Simulation summary

crystal  space group  theory  remark  ΔE_mix vs. R-3m Bi2Se2Te and R-3m Bi2S2Te [meV atom⁻¹]
monoclinic Bi6Se2S4Te3  Cm  GAM  doubtful: it includes the strain energy of another functional's geometry  0.132
Bi6SeS5Te3  Cm  HSE06+D3  -  0.488